Q: What does r2SCAN give for a (110)-oriented surface of chalcopyrite BeGeAs2 (11.4 Å thick)?
A: The specific surface energy is 0.94 J/m^2.

Q: What does LDA give for a (001)-oriented surface of Nb6Mo5Pt in Immm (20.3 Å thick) (remark: doubtful: it includes the strain energy of another functional's geometry)?
A: The specific surface energy is 3.32 J/m^2.

Q: What does r2SCAN give for the (11-20) surface of GdZnPO in R-3m (5.8 Å film)?
A: The specific surface energy is 1.08 J/m^2.

Q: What does PET-MAD-S 1.6+D3(BJ) (machine-learned potential) give for the (101) surface of alpha-cristobalite SiO2 in P41212 (4.1 Å film)?
A: The specific surface energy is 0.70 J/m^2.
As measured, SiO2 (amorphous) has a mean surface energy of 0.259 J/m² (296 K, surface enthalpy, dried precipitated silica gel, heat of solution calorimetry).

Task: estimate the MS-PBEl result for a (100)-oriented surface of CaCu2Al2 in P4/nmm (8.3 Å thick) (remark: doubtful: it includes the strain energy of another functional's geometry).
Answer: specific surface energy 1.09 J/m^2

Task: estimate the r²SCAN+D3(BJ)+SOC result for a (110)-oriented surface of Pt3Ag2 in I4/mmm (3.9 Å thick) (remark: doubtful: it includes the strain energy of another functional's geometry).
Answer: specific surface energy 2.07 J/m^2

Task: estimate the PET-OMat-S (machine-learned potential) result for a (110)-oriented surface of Sr2AgGa in P4/mmm (8.1 Å thick).
Answer: specific surface energy 0.44 J/m^2

Task: estimate the r²SCAN+rVV10 result for the (11-20) surface of MgLaPt4Al2 in R-3m (10.7 Å film).
Answer: specific surface energy 1.62 J/m^2

Task: estimate the HISS result for the (001) surface of NiSeS in P213 (8.5 Å film) (remark: doubtful: it includes the strain energy of another functional's geometry).
Answer: specific surface energy -0.60 J/m^2

Task: estimate the HSE06 result for a (10-11)-oriented surface of ScTi3In3 in P63/m (7.8 Å thick) (remark: doubtful: it includes the strain energy of another functional's geometry).
Answer: specific surface energy 1.46 J/m^2

Q: What does r²SCAN+D3(BJ)+SOC give for a (010)-oriented surface of CdHgZn3Te5 in Cm (8.8 Å thick) (remark: doubtful: it includes the strain energy of another functional's geometry)?
A: The specific surface energy is 0.37 J/m^2.

Task: estimate the PET-OMat-S (machine-learned potential) result for a (010)-oriented surface of AgH3NBr in P21/m (5.9 Å thick).
Answer: specific surface energy 0.08 J/m^2

Task: estimate the PBEsol result for the (001) surface of Pt2Ni8Ga in C2/m (10.9 Å film).
Answer: specific surface energy 2.72 J/m^2

Task: estimate the HSE06 result for the (110) surface of Sc4ZrPd5 in P4/mmm (9.1 Å film) (remark: doubtful: it includes the strain energy of another functional's geometry).
Answer: specific surface energy 1.23 J/m^2

Task: estimate the r2SCAN result for a (010)-oriented surface of Zr3C2O in C2/m (9.8 Å thick).
Answer: specific surface energy 2.40 J/m^2

Task: estimate the SCAN+rVV10 result for a (100)-oriented surface of SrAg2Al2 in I4/mmm (8.7 Å thick) (remark: doubtful: it includes the strain energy of another functional's geometry).
Answer: specific surface energy 1.12 J/m^2

Q: What does SevenNet-l3i5 (machine-learned potential) give for a (100)-oriented surface of SrIrNiSb2 in P4/nmm (9.1 Å thick)?
A: The specific surface energy is 0.50 J/m^2.

Task: estimate the PBEsol+D3(BJ) result for the (101) surface of rutile SnO2 in P42/mnm (13.3 Å film) (remark: doubtful: it includes the strain energy of another functional's geometry).
Answer: specific surface energy 2.00 J/m^2

Q: What does PBEsol give for a (100)-oriented surface of Rb2NiH4 in I4/mmm (5.9 Å thick)?
A: The specific surface energy is 0.21 J/m^2.

Task: estimate the r2SCAN result for a (001)-oriented surface of LiScSi2O6 pyroxene in C2/c (5.0 Å thick).
Answer: specific surface energy 1.53 J/m^2

Task: estimate the PET-OMat-S (machine-learned potential) result for a (001)-oriented surface of ScSe2 in C2/m (5.2 Å thick).
Answer: specific surface energy 0.16 J/m^2

Task: estimate the rev-vdW-DF2 result for a (110)-oriented surface of Rh2CuAl in Fm-3m (6.3 Å thick) (remark: doubtful: it includes the strain energy of another functional's geometry).
Answer: specific surface energy 2.13 J/m^2

Q: What does r2SCAN give for a (110)-oriented surface of Rb2CdZn2O4 in C2/m (6.5 Å thick) (remark: doubtful: the reference from which the result counts may be unsound)?
A: The specific surface energy is 0.56 J/m^2.

Q: What does r2SCAN give for a (001)-oriented surface of RbCdGeAs2 in P-1 (12.2 Å thick)?
A: The specific surface energy is 0.55 J/m^2.